DFT results

[optB88-vdW//r2SCAN+rVV10] bare W(110), reaction Si(OH)(OtBu)3 → Si(OtBu)3* + OH* (Si(OH)(OtBu)3 = tris(tert-butoxy)(hydroxy)silane) at a full inhibitor layer of butanethiol (bound by BuSH → C4H9S* + ½ H2; 6.1 per nm²), less one molecule per cell,, 1.48 nm² cell (remark: not checked against measurements; a surface atom is drawn up, over an unknown barrier; from a constrained structure, not a true saddle; its electronic state is in doubt; the reference layer relaxed to a lower form): TS energy relative to separated reactants = 6.32 eV, transition-state energy relative to the adsorbed state = 7.33 eV, ΔE‡ shift of the TS level by the inhibitor (inhibited − uninhibited, best site on each) = 7.90 eV
[transition-state theory on ωB97M-V//r2SCAN+rVV10] non-crystalline Al2O3 with 7.2 surface OH groups per square nanometer, reaction [C6H5N]H* + InCp → [C6H5N]In* + CpH (InCp = (cyclopentadienyl)indium) at a full inhibitor layer of aniline (bound by aniline + OH* → C6H6N* + H2O; 4.5 per nm²), 1.11 nm² supercell, gas pressure 10 Pa (remark: not checked against measurements; from a constrained structure, not a true saddle; one patch of a glass that a learned potential made; the slab has a lower form; with estimated vibrations): log10[k(250 °C)/s⁻¹] for the adsorbed precursor state reacting = -23.3
[transition-state theory on optB88-vdW//r2SCAN+rVV10] pristine Cu(111), reaction Ir(MeCp)(chd) → C12H14Ir* + H* (by C-H scission; Ir(MeCp)(chd) = (1,3-cyclohexadiene)(methylcyclopentadienyl)iridium) at a full inhibitor layer of aniline (bound by aniline → C6H6N* + ½ H2; 5.4 per nm²), 1.48 nm² supercell, gas pressure 10 Pa (remark: not checked against measurements; a surface atom is drawn up, over an unknown barrier; from a constrained structure, not a true saddle; the final products' energy is unknown; with estimated vibrations): log10 of the net turnover frequency in s⁻¹ at 150 °C, neglecting competing reactions = -25.4, log10 of the net turnover frequency in s⁻¹ at 250 °C, neglecting competing reactions = -20.8, log10 of the net turnover frequency in s⁻¹ at 350 °C, neglecting competing reactions = -17.6
[r2SCAN+rVV10] pristine Co(0001), reaction CoCp(CO)2 → C7H4CoO2* + H* (by C-H scission; CoCp(CO)2 = dicarbonyl(cyclopentadienyl)cobalt), 0.84 nm² periodic slab model: TS imaginary frequency (lower bound) = 958 cm⁻¹
[transition-state theory on HSE06-D3(BJ)//r2SCAN+rVV10] a-Si3N4 with an areal density of 4.3 per nm² for NH2 and 4.3 per nm² for NH, reaction N-H* + Si(NCO)4 → N-Si(NCO)3* + HNCO, 1.16 nm² supercell, gas pressure 10 Pa (remark: r2SCAN+rVV10 missed its lab check on sticking probabilities; its edge-sharing tetrahedra may be unusually reactive; one patch of a glass that a learned potential made; the slab has a lower form): log10 of the net turnover frequency in s⁻¹ at 150 °C, neglecting competing reactions = 2.7, log10 of the net turnover frequency in s⁻¹ at 250 °C, neglecting competing reactions = 1.4, log10 of the net turnover frequency in s⁻¹ at 350 °C, neglecting competing reactions = 0.5, log10 of the net turnover frequency in s⁻¹ at 450 °C, neglecting competing reactions = -0.2
[transition-state theory on optB88-vdW//r2SCAN+rVV10] pristine Mo(110), MoO2Cl2 adsorbed on a full inhibitor layer of 1-octanethiol (bound by OctSH → C8H17S* + ½ H2; 5.9 per nm²), less one molecule per cell,, 1.54 nm² supercell, gas pressure 10 Pa (remark: not checked against measurements; it binds more strongly between the inhibitors; the adsorbed precursor has a lower state, perhaps behind a barrier; the reference layer relaxed to a lower form; with estimated vibrations): log10 of the equilibrium fractional coverage by the intact molecule at 400 °C, ignoring reactions = -7.6
[r2SCAN+rVV10] pristine Ru(0001), reaction Ir(MeCp)(chd) → C12H14Ir* + H* (by C-H scission; Ir(MeCp)(chd) = (1,3-cyclohexadiene)(methylcyclopentadienyl)iridium), 1.01 nm² periodic slab model (remark: not checked against measurements): reaction energy before product desorption, relative to the separated reactants, with the surface annealed = -3.92 eV
[RPBE//r2SCAN+rVV10] bare TiN(100), reaction C4H10N* + H2 → BuNH2 + H* at a full inhibitor layer of butylamine (bound by BuNH2 → C4H10N* + ½ H2; 5.6 per nm²), 1.78 nm² cell (remark: r2SCAN+rVV10 missed its lab check on layers' densities and losses): transition-state energy relative to the adsorbed state = 0.30 eV, TS energy relative to separated reactants = 0.53 eV, ΔE, separated reactants → adsorbed products = -0.05 eV, ΔE_r for non-interacting reactants going to non-interacting products = -0.35 eV, net reaction energy with reactants and products at infinite separation and the surface annealed = -0.48 eV, energy required to desorb the gaseous product = -0.30 eV